DFT results

[DFT-HSE06] dithorium oxide phosphate (Th2O(PO4)2) (Cmce), (001) surface, terminated by O over P, from the bulk band edges: E_vac − E_CBM = 3.02 eV
[r²SCAN+U] Mn2Si(P2O7)2 (001) surface (C2/c), terminated by O over O and P, from the bulk band edges: E_vac − E_CBM = 3.27 eV
[DFT-r2SCAN] LuBiO3 (C2/c), (111) surface, ending in half a plane of O over Bi, from the bulk band edges: E_vac − E_CBM = 2.31 eV
[DFT-HSE06] Zn2Si2AsP3 (11-1) surface (C2), terminated by ZnSiAsP over ZnP, from the bulk band edges: E_vac − E_CBM = 3.82 eV
[r²SCAN+rVV10] bismuthinite (bismuth trisulfide), (101) surface, terminated by S over S, from the bulk band edges: E_vac − E_CBM = 4.71 eV
[DFT-r2SCAN] strontium rhodium oxide (SrRh2O4) (Pmmn), (001) surface, terminated by a half-occupied layer of O over a half-occupied layer of Rh, Sr, a half-occupied layer of O and 4 O, from the bulk band edges: E_vac − E_CBM = 3.60 eV
[DFT-HSE06] wolframite-type indium orthovanadate (11-1) surface (P2/c), terminated by 2 O over O, from the bulk band edges: E_vac − E_CBM = 5.17 eV
[DFT-r2SCAN] niobium palladium sulfide (Nb2Pd3S8) (Pbam), (100) surface, terminated by S over Pd, S, S, Nb and S, from the bulk band edges: E_vac − E_CBM = 4.88 eV
[DFT-HSE06] CdGa4Sb4S (01-120) surface (R3m), terminated by CdS over Ga4Sb4, from the bulk band edges: E_vac − E_CBM = 4.03 eV
[DFT-r2SCAN] Sr6Co(CN2)2N3 (110) surface (P2_12_12), terminated by Sr over N, from the bulk band edges (remark: The ionisation energy lies outside the usual range, so it may be wrong): E_vac − E_CBM = 0.74 eV
[DFT-HSE06] Rb7Au5O2 (Immm), (101) surface, ending in Au over 2 Rb, from the bulk band edges: E_vac − E_CBM = 2.32 eV
[DFT-r2SCAN] Ca2YW2O8(AsO4) (I4_1/a), (116) surface, terminated by O over O, O and O, from the bulk band edges: E_vac − E_CBM = 3.46 eV
[DFT-r2SCAN] double perovskite Sr2InIrO6 (011) surface, terminated by 2 In over O, from the bulk band edges: E_vac − E_CBM = 4.59 eV
[DFT-HSE06] mercury cadmium sulfide (HgCdS2) (R3m), (10-14) surface, terminated by a half-occupied layer of HgCd over 2 S, from the bulk band edges: E_vac − E_CBM = 4.88 eV
[DFT-r2SCAN] indium tin oxide (In4Sn3O12) (P1), (20-1) surface, terminated by O over O and O, from the bulk band edges: E_vac − E_CBM = 5.50 eV
[DFT-HSE06] Cu2CdGeTeSe3 (20-1) surface (Cm), terminated by CdSe2 over Ge, from the bulk band edges: E_vac − E_CBM = 4.78 eV
[DFT-HSE06] Ba2CaSeO6 (111) surface (Fm-3m), terminated by a half-occupied layer of Ca over Ba, from the bulk band edges: E_vac − E_CBM = -0.46 eV
[DFT-r2SCAN] Ca2MgAl2Si3O12 (001) surface (P-1), terminated by O over O and O, from the bulk band edges: E_vac − E_CBM = 0.99 eV
[DFT-HSE06] titanium vanadium oxide (TiV2O4) (Fd-3m), (100) surface, terminated by a half-occupied layer of V2O4 over Ti, from the bulk band edges: E_vac − E_CBM = 2.92 eV
[DFT-r2SCAN] magnesium palladium fluoride (MgPdF6) (R-3), (0001) surface, terminated by a half-occupied layer of Mg over 3 F, from the bulk band edges: E_vac − E_CBM = 8.07 eV
[DFT-r2SCAN] calcium platinum oxide (Ca2Pt3O8) (R-3m), (0001) surface, terminated by Ca over 3 O, from the bulk band edges: E_vac − E_CBM = 1.69 eV
[DFT-r2SCAN] gadolinium phosphide (GdP5) (P2_1/m), (010) surface, terminated by a half-occupied layer of GdP over P, from the bulk band edges: E_vac − E_CBM = 4.41 eV
[DFT-r2SCAN] Pb6CdTeO10 (001) surface (C222_1), terminated by a half-occupied layer of O over O and PbTe, from the bulk band edges: E_vac − E_CBM = 3.87 eV
[DFT-HSE06] SrCaZnSbAs (100) surface (Cmc2_1), terminated by SrCaZnSbAs over SrCaZnSbAs, from the bulk band edges: E_vac − E_CBM = 2.76 eV